First-principles data

r2SCAN gives H_i near the interface of Al₀.₅Ga₀.₅N grown pseudomorphically on GaN(0001) (2.7 Å into the GaN from interface 1, the Ga face, (0001), of GaN against Al0.5Ga0.5N, bonded to 1 N at charge +1, bonded to 3 Ga at charge -1) (remark: one site in one model; its depth differs with its charge; the same calculation in HSE06 missed its lab check) a transition level above valence band of GaN (+1/-1) of 2.28 eV.
r2SCAN predicts that a near-interface Ga dangling bond (3 × N back bonds) with SH added, Si₃N₄ on polar GaN faces (0.6 Å into the GaN from interface 1, the Ga face, (0001), of GaN against Si3N4) (remark: one site in one model; the glass itself may hold the carrier; a lower structure may be missing; the passivant also bonds to other atoms; a nearby site is lower; a lower state of another sort isn't counted; its depth differs with its charge; the same calculation in HSE06 missed its lab check) has a transition level above valence band of GaN (+2/0) of 0.48 eV.
TASK predicts that a complex of one oxygen vacancy and 2 hydrogen atoms near the interface of Al₂O₃ on GaN(0001) (4.8 Å into the amorphous Al2O3 from interface 1, the Ga face, (0001), of GaN against Al2O3) (remark: one site in one model; the same calculation in HSE06 missed its lab check) has a transition level above valence band of GaN (+2/0) of 2.08 eV.
r2SCAN gives a near-interface Ga vacancy, Al₂SiO₅ on (0001) GaN (6.1 Å into the GaN from interface 1, the Ga face, (0001), of GaN against Al2SiO5, at a site bonded to 4 N) (remark: one site in one model; the same calculation in HSE06 missed its lab check) a transition level above valence band of GaN (0/-1) of 0.85 eV, a transition level above valence band of GaN (-1/-2) of 1.26 eV and a transition level above valence band of GaN (-2/-3) of 1.67 eV.
r2SCAN predicts that V_O near the SiO₂/GaN(11̄00) interface (0.7 Å into the amorphous SiO2 from interface 1) (remark: one site in one model; the same calculation in HSE06 missed its lab check) has a transition level above valence band of GaN (+1/0) of 0.67 eV.
r2SCAN predicts that a near-interface Ga vacancy, HfO₂ on (0001) GaN (3.5 Å into the GaN from interface 1, the Ga face, (0001), of GaN against HfO2, at a site bonded to 4 N) (remark: one site in one model; the same calculation in HSE06 missed its lab check) has a transition level above valence band of GaN (-2/-3) of 1.53 eV.
r2SCAN predicts that a vacant Al site close to the coherent, pseudomorphic Al₀.₂₅Ga₀.₇₅N/GaN(0001) interface (4.2 Å into the Al0.25Ga0.75N from interface 1, the Ga face, (0001), of GaN against Al0.25Ga0.75N, at a site bonded to 4 N) (remark: one site in one model; a metastable level in HSE06; the defect moves or rebonds away from this site; a broken-symmetry spin state; the same calculation in HSE06 missed its lab check) has a transition level above valence band of GaN (+2/+1) of 0.06 eV.